DFT results

CH3N adsorbed on Si-terminated ZrSi2(021) (axes c < a < b) | rev-vdW-DF2 | net Bader charge on the adsorbate: -1.31 e | work function change on adsorption (one adsorbate per 0.92 nm²): -0.36 eV | highest harmonic wavenumber of the adsorbate: 2989 cm-1
encounter complex of MoO2I2 and SiF2 preceding the gas-phase insertion that yields MoO2(SiF2I)I, total electron spin 0 | ωB97X-D3(BJ) | entropy at 298 K and 1 bar relative to the separated reactants: -163.6 J/(mol K) | Mo-F distance (additional bond between the two reactants): 2.52 Å | Mo-F Mayer bond order (additional bond between the two reactants): 0.18 | O-Si distance (additional bond between the two reactants): 2.04 Å | O-Si Mayer bond order (additional bond between the two reactants): 0.45 | total Hirshfeld charge on the first reactant's atoms: 0.16 e
monoclinic ZrO2 [P21/c], strontium-hydrogen pair (Sr(Zr)–H(i)), charge -1, C1 symmetry, local vibrational mode: the highest of 2, mainly a stretch of O-H | PBEsol at r²SCAN's lattice (remark: the structure may be metastable in r2SCAN; rough, as the stretch pulls hard on its neighbours) | harmonic wavenumber: 3189 cm-1
*CH3CH(CH3)NC(CH3)NC(CH2)CH2 + *O → *CH3C(CH3)NC(CH3)NC(CH2)CH2 + *OH on Cu(111) | rev-vdW-DF2 (remark: this method missed its lab check) | activation barrier from the separately adsorbed reactants: 0.96 eV
gaseous TeMe2, name: dimethyltellurium | ωB97M-V without VV10//ωB97X-D3(BJ) (remark: not checked against measurements) | mean static electronic polarizability: 10.3 Å³
dried non-crystalline SiO2 with strained, surface-exposed Si and free OH at an areal density of 1.4 nm⁻², surface Si atom (bonded to 4 O, and to N of the adsorbate; 1.5 Å below the adsorbate-free surface's top heavy atom) beside intact adsorbed BuNH2, surface concentration Γ = 0.69 nm⁻² | r²SCAN ΔSCF on r²SCAN+rVV10 geometries (remark: its lab check passed, but had no case like this; one small patch, and a learned potential made the glass; the surface is metastable, as it has a lower form) | core-level Si 2p3/2 binding energy (from the vacuum level of the adsorbate-free surface, calibrated to one measured line): 109.22 eV | core-level Si 2p3/2 binding-energy shift (relative to the substrate's own line): 0.41 eV | initial-state part of the Si 2p3/2 shift (relative to the substrate's own line): 0.67 eV | final-state (screening) part of the Si 2p3/2 shift (relative to the substrate's own line): -0.26 eV
gas-phase dissociation Al(O)Me⁺ → AlMe + O⁺ | ωB97M-V//ωB97X-D3(BJ) (remark: not checked against measurements) | dissociation energy at 0 K: 9.76 eV
polar orthorhombic (Pca21) HfO2 with Nd on 6.25% of the cation sites and compensating vacancies on 1.56% of the O sites, (111) film, biaxial strain ε = 0%, one quasi-random cation arrangement in a Hf30Nd2O63 cell | DFT-PBEsol (remark: not checked against measurements) | lattice constant a: 5.249 Å | lattice constant b: 5.043 Å | lattice constant c: 5.086 Å
Mg in place of one Co atom 4.0 Å below the ferromagnetic Co(0001) surface | rev-vdW-DF2 | height of Mg above the clean surface's top atoms: -3.92 Å | displacement of Mg from the lattice site: 0.05 Å | distance from Mg to the nearest Co: 2.52 Å | Bader charge of Mg: 1.48 e | change in the slab's magnetic moment: -2.6 μB | largest displacement of a host atom: 0.11 Å
amorphous InGaZnO4 with an amorphous SiO2 overlayer (model #2), Zn atom (bonded to 3 O at 1.86 to 1.91 Å; 0.9 Å into the amorphous InGaZnO4 from the interface) in a stack | HSE06 ΔSCF (remark: atoms' shifts narrowly missed their lab check; one small model of the interface) | core-level Zn 2p binding-energy shift (relative to the mean line inside the amorphous InGaZnO4): 1.33 eV
bare Ru(0001), N atom (bonded to N and O, and to Ru of the surface) of intact adsorbed N2O, coverage 0.99 per nm² | r²SCAN ΔSCF on r²SCAN+rVV10 geometries (remark: at best metastable, as a reacted form is lower) | core-level N 1s binding energy (from the Fermi level, calibrated to one measured line): 399.06 eV
the fifth intermediate in the aqueous cleavage of the Si-N bond of Si(OSiH3)2(NH2)-NHSiH3 (a cluster model of silicon oxynitride) by F⁻, 3 further explicit waters, etchant at 1 mol/L, associative path; at this point: adduct | ωB97M-V/SMD//B3LYP-D4 | Si-N Wiberg bond order (bond to the leaving group): 0.37 | intrinsic atomic orbital charge on the central Si: 1.79 e | intrinsic atomic orbital charge on the leaving N: -0.93 e | Si-F Wiberg bond order (new bond): 0.47
clean rutile TiO2(110) surface after O → 2 Br exchange at 2.6 O sites per nm², reaction O(surface) + 2 HBr(g) → 2 Br(surface) + H2O(g), 1.15 nm^2 surface supercell | r²SCAN+rVV10 (remark: not checked against measurements; a rebuilt layer, which a real surface needn't reach; sensitive to the slab's thickness) | mean reaction energy (from zero up to this coverage): -1.07 eV | mean reaction energy (from 1.7 per nm² up to this coverage): -0.68 eV
amorphous InGaZnO4 quenched at 270 K/ps, 11 O atoms (those within 4 Å of the defect) at interstitial H (charge -1; as H on metal; nearest metals Ga at 1.7 Å, Ga at 1.8 Å, Ga at 2.5 Å, In at 2.8 Å and Ga at 3.2 Å) | DFT-r2SCAN (remark: not checked against measurements; a learned potential made the glass; usually not the lowest form at this charge; includes a lasting rearrangement of the glass; without the cell's charged background, about 0.2 eV higher per unit of positive charge) | mean initial-state O 1s binding-energy shift (relative to the same atoms without the defect): -0.10 eV
gaseous SiClBr2, name: dibromochlorosilyl radical | ωB97M-V without VV10//ωB97X-D3(BJ) | dipole moment: 0.56 D
TiSi2 [Fddd], interstitial C, with a the shortest axis and c the longest | r²SCAN + defect scattering theory (remark: not checked against measurements) | residual resistivity in the dilute limit (averaged over directions): 14.7 μΩ cm per at.% | residual resistivity in the dilute limit (along a): 10.5 μΩ cm per at.% | residual resistivity in the dilute limit (along b): 12.8 μΩ cm per at.% | residual resistivity in the dilute limit (along c): 20.7 μΩ cm per at.%